DFT results

formula & case & method & remark & result \\
\hline
thermal Mo ALD on Mo(321) with molybdocene dihydride pulsed first and H$_2$O second & doses: 10 Pa for 2 s then 100 Pa for 10 s, with 5 s purges & a mean-field microkinetic model on rev-vdW-DF2 (worse than guessing on published processes) & this model missed its lab check; every site acts as a step edge in the model; the precursor already loosens a ligand as it lands; the model has no sink for the precursor's carbon, so any that stays limits growth; saturation is unsure, as dense layers rebuild the surface; no growth of Mo, with solid C favoured; that may be false, as this functional puts deposition too far uphill & net Mo growth per cycle (100 °C) 0.00 atoms/nm²; net Mo growth per cycle (200 °C) 0.092 atoms/nm² \\
thermal ALD of MoSi2 on Si-terminated tetragonal MoSi2(112) from Mo(N(CH3)2)4, then SiH3N(CH3)2 & doses: 10 Pa for 2 s then 100 Pa for 10 s, with 5 s purges & a mean-field microkinetic model on RPBE//rev-vdW-DF2 (worse than guessing on published processes) & this model missed its lab check; growth from the precursor alone may be false; the model has no sink for the precursor's carbon, so any that stays limits growth; saturation is unsure, as dense layers rebuild the surface; no growth of MoSi2; that may be false, as this functional puts deposition too far uphill & net Mo growth per cycle (100 °C) 0.00 atoms/nm²; net Si growth per cycle (100 °C) 0.00 atoms/nm²; net Mo growth per cycle (200 °C) 0.00 atoms/nm²; net Si growth per cycle (200 °C) 0.00 atoms/nm²; net Mo growth per cycle (300 °C) 0.00 atoms/nm²; net Si growth per cycle (300 °C) 0.00 atoms/nm² \\